We ran r2SCAN+rVV10 on a free-standing (010) slab of polar orthorhombic (Pca21) HfO2 with 6 cation layers (polar axis c, at +1.5% biaxial strain, bare) (remark: not checked against measurements; it may have no barrier to the lower form; only metastable) and found that its ⟨d_bond⟩ in cation layer 1 from the surface (both faces averaged) is 2.075 angstrom, its ⟨d_bond⟩ in cation layer 2 from the surface (both faces averaged) is 2.139 angstrom and its ⟨d_bond⟩ in cation layer 3 from the surface (both faces averaged) is 2.146 angstrom.